DFT results

Formula; Symmetry; Case; Functional; Remark; Result
Ag2TeS3; Cc; -; DFT-HSE06; -; "calculated maximum gap around the Fermi energy 2.262 eV; calculated ε(lowest unoccupied) − ε(highest occupied) 2.262 eV"
rhombohedral As2GaIn3P2; R3m, No. 160; substitutional N impurity at the P site (site 4 of 4), 1/12 substitution; B3LYP; doubtful: the k-mesh, or the interpolation on it, may be too coarse; "calculated maximum gap around the Fermi energy 0.468 eV; calculated ε(lowest unoccupied) − ε(highest occupied) 0.468 eV"
monoclinic F2K2O5P2; C2/c, No. 15; -; DFT-HSE06; -; "calculated maximum gap around the Fermi energy 7.093 eV; calculated ε(lowest unoccupied) − ε(highest occupied) 7.093 eV"
rhombohedral BiCaO3; R3, No. 146; substitutional Na impurity at the Ca site (site 2 of 2), doped with 12.5% sodium; SCAN+rVV10; -; "calculated maximum gap around the Fermi energy 1.857 eV; calculated ε(lowest unoccupied) − ε(highest occupied) 0.000 eV"
Al2SnO5; Cmcm; V substituting for Sn, 1 in 6; r2SCANh; doubtful; calculated maximum gap around the Fermi energy 2.225 eV
rhombohedral CoHO2; R-3m, No. 166; -; DFT-PBEsol; -; "calculated maximum gap around the Fermi energy 0.763 eV; calculated ε(lowest unoccupied) − ε(highest occupied) 0.763 eV"
orthorhombic O7Sn2Sr3; Cmcm, No. 63; substitutional S impurity at the O site (site 2 of 4), 1/14 substitution; DFT-HSE06; -; "calculated maximum gap around the Fermi energy 2.712 eV; calculated ε(lowest unoccupied) − ε(highest occupied) 2.712 eV"
AgPb2ClBr4; C2/m; Sn substituting for Pb, 1 in 6; DD-RSH-CAM; -; "calculated maximum gap around the Fermi energy 3.732 eV; calculated ε(lowest unoccupied) − ε(highest occupied) 3.732 eV"